Simulation summary

Ca3CoO6Rh (space group #15); r2SCAN+U shifted to the HSE06 gap; calculated onset energy in excess of the band gap Eg: 0.10 eV; direct optical absorption onset E_onset at 10 μm⁻¹: 1.71 eV; α_dir(589 nm): 4.4 per μm; ideal solar cell efficiency η (thickness L = 0.5 μm, direct absorption): 28.1 %
CuGa2Ir (space group #67); r2SCAN; (ρλ)_max (worst transport axis): 117 ×10⁻¹⁶ Ω m²